First-principles data

PBEsol ΔSCF on r2SCAN+rVV10 geometries run on silanol-terminated α-quartz SiO2(0001) slab (geminal SiOH: 9.7 nm⁻²), surface O atom (bonded to H, and to O of the adsorbate; accepting an H bond from O, donating an H bond to O; 0.1 Å above the adsorbate-free surface's top heavy atom) beside reacted atomic O (turned into HO2 (with OH from the slab, on Si)), coverage 0.70 per nm² (remark: its lab check passed, but had no case like this; other products may be lower; less sure, as electrons probably drifted into a level that the hole pulls down) finished: O 1s XPS binding energy referred to the vacuum level of the surface before adsorption and calibrated to a single measured peak = 539.46 eV, XPS chemical shift of O 1s from the substrate component = 1.48 eV